Computed values

K2MnGeF6 (space group R-3), spins 120° spiral by HSE06 → calculated electronic band gap 4.4 eV